Computed values

r²SCAN with a full core hole run on amorphous InGaZnO4 (cooled at 270 K/ps), O atom (of a hydroxyl; neighbours Zn at 2.08 Å (which has 4 O), In at 2.22 Å (6 O), In at 2.25 Å (6 O); H at 0.971 Å; 0.97 Å from the defect) at interstitial H (charge +1; as a hydroxyl; nearest metals In at 2.7 Å, Zn at 2.8 Å, In at 2.8 Å, In at 3.1 Å and In at 3.1 Å) (remark: such values missed their lab check; a learned potential made the glass; includes a lasting rearrangement of the glass) finished: O K-edge XAS onset shift vs. the same atom in the defect-free structure = 2.28 eV, O K-edge XAS centroid shift vs. the same atom in the defect-free structure = 1.25 eV
r²SCAN with half a core hole run on amorphous In-Ga-Zn oxide (In:Ga:Zn = 4:2:3), O atom (neighbours Zn at 1.93 Å (which has 4 O), Zn at 2.06 Å (4 O), Zn at 2.07 Å (4 O), In at 2.18 Å (5 O); 2.58 Å from the defect) at an O vacancy (charge +2; the missing O was bonded to 2 In and 2 Zn; nearest metals In at 2.2 Å, Zn at 2.3 Å, Zn at 2.4 Å, In at 2.5 Å and In at 3.4 Å) (remark: such values missed their lab check; a learned potential made the glass) finished: O K-edge XAS onset shift vs. the same atom in the defect-free structure = 0.12 eV, O K-edge XAS centroid shift vs. the same atom in the defect-free structure = -0.01 eV
r²SCAN with a full core hole run on amorphous In-Ga-Zn oxide (In:Ga:Zn = 10:1:1), O atom (neighbours In at 2.07 Å (which has 5 O), In at 2.12 Å (5 O), In at 2.16 Å (5 O); 2.6 Å from the defect) at an O vacancy (charge +2; the missing O was bonded to 3 In and 1 Zn; nearest metals Zn at 2.3 Å, In at 2.3 Å, In at 2.4 Å, In at 2.7 Å and Zn at 3.1 Å) (remark: such values missed their lab check; a learned potential made the glass) finished: O K-edge XAS onset shift vs. the same atom in the defect-free structure = 0.06 eV, O K-edge XAS centroid shift vs. the same atom in the defect-free structure = 0.22 eV
LAK with a full core hole on r²SCAN geometries run on amorphous In-Ga-Zn-O (In:Ga:Zn = 4:1:1), O atom (of a hydroxyl; neighbours In at 2.19 Å (which has 6 O), In at 2.20 Å (6 O); H at 0.983 Å; 0.98 Å from the defect) at interstitial H (charge +1; as a hydroxyl; nearest metals In at 2.4 Å, In at 2.8 Å, In at 2.8 Å, In at 2.9 Å and Ga at 3.0 Å) (remark: such values missed their lab check; a learned potential made the glass) finished: O K-edge XAS onset shift vs. the same atom in the defect-free structure = 2.01 eV, O K-edge XAS centroid shift vs. the same atom in the defect-free structure = 0.92 eV
r²SCAN with half a core hole run on In-Zn-O in the amorphous phase (In:Zn at. ratio 1:3), O atom (neighbours In at 2.05 Å (which has 4 O), Zn at 2.12 Å (4 O), Zn at 2.14 Å (5 O), Zn at 2.19 Å (5 O); 2.74 Å from the defect) at an O vacancy (charge 0; the missing O was bonded to 1 In and 3 Zn; nearest metals In at 1.7 Å, Zn at 1.8 Å, Zn at 1.9 Å, Zn at 2.3 Å and Zn at 3.4 Å) (remark: such values missed their lab check; a learned potential made the glass) finished: O K-edge XAS onset shift vs. the same atom in the defect-free structure = -0.35 eV, O K-edge XAS centroid shift vs. the same atom in the defect-free structure = -0.27 eV
LAK with a full core hole on r²SCAN geometries run on amorphous In-Ga-Zn-O (In:Ga:Zn = 3:1:2), O atom (of a hydroxyl; neighbours Zn at 2.01 Å (which has 6 O), In at 2.18 Å (5 O), In at 2.36 Å (6 O); H at 0.967 Å; 0.97 Å from the defect) at interstitial H (charge +1; as a hydroxyl; nearest metals Zn at 2.4 Å, In at 2.5 Å, Ga at 2.6 Å, Ga at 2.9 Å and In at 2.9 Å) (remark: such values missed their lab check; a learned potential made the glass; includes a lasting rearrangement of the glass) finished: O K-edge XAS onset shift vs. the same atom in the defect-free structure = 1.70 eV, O K-edge XAS centroid shift vs. the same atom in the defect-free structure = 0.71 eV
r²SCAN with a full core hole run on non-crystalline Ga2O3, O atom (neighbours Ga at 1.81 Å (which has 3 O), Ga at 1.89 Å (4 O), Ga at 1.97 Å (6 O); 2.83 Å from the defect) at an O vacancy (charge 0; the missing O was bonded to 3 Ga; nearest metals Ga at 1.3 Å, Ga at 1.8 Å, Ga at 1.9 Å, Ga at 3.2 Å and Ga at 3.4 Å) (remark: such values missed their lab check; a learned potential made the glass; includes a lasting rearrangement of the glass) finished: O K-edge XAS onset shift vs. the same atom in the defect-free structure = -0.22 eV, O K-edge XAS centroid shift vs. the same atom in the defect-free structure = 0.11 eV
r²SCAN with a full core hole run on amorphous In-Ga-Zn-O (In:Ga:Zn = 3:1:1), O atom (neighbours Ga at 1.91 Å (which has 4 O), In at 2.16 Å (5 O), In at 2.18 Å (6 O), In at 2.33 Å (6 O); 2.5 Å from the defect) at an O vacancy (charge 0; the missing O was bonded to 3 In and 1 Ga; nearest metals In at 2.1 Å, In at 2.1 Å, Ga at 2.2 Å, In at 2.4 Å and In at 2.6 Å) (remark: such values missed their lab check; a learned potential made the glass; it may ionize in a larger cell) finished: O K-edge XAS onset shift vs. the same atom in the defect-free structure = -0.61 eV, O K-edge XAS centroid shift vs. the same atom in the defect-free structure = 0.01 eV